YScIn2N4 in R-3m, 0% unlike-species pairs, R-3m ordering / LDA (remark: doubtful: it includes the strain energy of another functional's geometry) / formation energy -1.13 eV per atom
Zn3HgSe4 in Pm / PET-OMat-S+D3(BJ) (machine-learned potential) / formation energy -0.51 eV per atom
ScCrSi in Amm2 / PBE / formation energy -0.47 eV per atom
YSc2N3 in C2/m / PET-OMat-S (machine-learned potential) / formation energy -1.86 eV per atom
LiScNbS4 in P2/m / SevenNet-l3i5 (machine-learned potential) / formation energy -1.37 eV per atom
Hf3VCN3 in Amm2, FM / PBE / formation energy -1.40 eV per atom
CuBiS2 in Amm2 / PBE (remark: doubtful: it includes the strain energy of another functional's geometry) / formation energy -0.10 eV per atom [lab value: CuBiS2 (Pnma): formation enthalpy = -138.2 kJ/mol (298 K, EMF)]
CrAuAg in Cmcm / PBE / formation energy 0.16 eV per atom